Compound & System & Functional & Remark & O K-edge onset energy (σ = 0.25 Mb) [eV] & Intensity-weighted mean energy of the O K-edge absorption (528–548 eV) [eV] & Energy position of peak 1 of 3 in the O K-edge X-ray absorption near-edge structure [eV] & O K-edge photoabsorption peak location (no. 2 of 3) [eV] & O K-edge photoabsorption peak location (no. 3 of 3) [eV] \\
\hline
amorphous InGaZnO4 & O atom (neighbours Zn at 1.97 Å (which has 4 O), Ga at 2.01 Å (6 O), In at 2.11 Å (5 O), In at 2.54 Å (5 O)), defect-free, quenched sample 5, 1 eV broadening, energy scale calibrated to ZnO's measured peak & r2SCAN with half a core hole & such values missed their lab check; a learned potential made the glass & 531.58 & 538.64 & 532.9 & 535.0 & 538.5 \\